## Bi3AlS6 (Cmc21)
r2SCAN+rVV10 results
bulk over shear modulus: 3.01
longitudinal sound speed: 3.89 km/s
transverse sound speed: 1.87 km/s
mean sound speed: 2.10 km/s
Debye temperature: 215 K
minimum lattice thermal conductivity: 0.50 W/(m K)

## Rh4Pt5 (I4/mmm)
r²SCAN results
remark: metallic, and in good metals electrons carry most of the heat
bulk over shear modulus: 2.39
longitudinal sound speed: 4.67 km/s
transverse sound speed: 2.42 km/s
mean sound speed: 2.71 km/s
Debye temperature: 329 K
minimum lattice thermal conductivity: 0.88 W/(m K)